Computed values

crystal & case & method & remark & harmonic vibrational frequency (intensity-weighted average) [cm⁻¹] \\
\hline
α-cristobalite SiO$_{2}$(101) surface with 4.9 single silanol groups per nm² & band of the Mo-N stretch of N bonded to two C and Mo (3 modes per cell) at the reacting site after the step O-H* + Mo(NMe2)4 → O-Mo(NMe2)3* + HNMe2, in-plane cell area of 1.6 nm² & DFT (PBEsol) & such values missed their lab check in r2SCAN+rVV10; the product may have lower forms; less sure, as it couples to atoms that were held & 531 \\